Crystal	Symmetry	Case	Functional	Result	expt.
Al2Ti	Cmcm	-	PBEsol	lattice parameter along the a axis 3.938 Å; unit-cell parameter b 12.84 Å; c 3.757 Å; ρ 3.561 g/cm^3; nearest-neighbor distance averaged over all atoms 2.722 Å; minimum atomic pair distance r_min 2.721 Å	Al2Ti (I41/amd): density = 3.512 g/cm³ (X-ray density)
TiNbGe4	C2	Sc substituting for Ti, 1 in 5	PBE	lattice parameter along the a axis 3.728 Å; unit-cell parameter b 14.46 Å; c 3.752 Å; average nearest-neighbor distance at the 10-coordinate dopant site 2.839 Å; relative change in volume per atom 1.074 %	-